DFT results

trigonal PdTeSe [P3m1], neutral Pd-on-Se antisite (PdSe), 27 atoms per supercell, pure elements as reference; PET-MAD-S 1.6 (machine-learned potential); ΔE$_f$: -0.1 eV
3R-GaSe, neutral Ga-site vacancy (VGa) (site 1 of 2), biaxially strained by -1% in the (0001) plane, supercell of 28 atoms, gallium-rich; PET-OMat-S+D3(BJ) (machine-learned potential); ΔE$_f$: 2.2 eV
orthorhombic CoNi$_3$ [Cmmm], neutral Ni-site vacancy (VNi) (next to 2 Co and 10 Ni), in the cobalt-rich limit, using a cell of 32 atoms; DFT-PBEsol; ΔE$_f$: 1.7 eV
KInS2 [R-3m], neutral F interstitial, 28-atom cell, from the pure elements; PBE+D3 (remark: doubtful: it includes the strain energy of another functional's geometry); ΔE$_f$: -1.3 eV
Ga8TeSe7 [P3m1], neutral Ga vacancy (site 1 of 8), 48-atom cell, from the pure elements; PBE+D3(BJ); ΔE$_f$: 2.6 eV
WMoSeTe3 [P3m1], neutral Se interstitial, 24-atom cell, from the pure elements; rev-vdW-DF2; ΔE$_f$: 3.0 eV
WSeTe, neutral Se vacancy in a sheet, 36-atom cell, from the pure elements; DFT-PBEsol; ΔE$_f$: 3.2 eV
rhombohedral ordered Hf$_{0.5}$Zr$_{0.5}$C [R$\bar{3}$m], neutral Zr-site vacancy (VZr), 28 atoms per supercell, pure elements as reference; DFT-PBE (remark: doubtful: it includes the strain energy of another functional's geometry); ΔE$_f$: 9.2 eV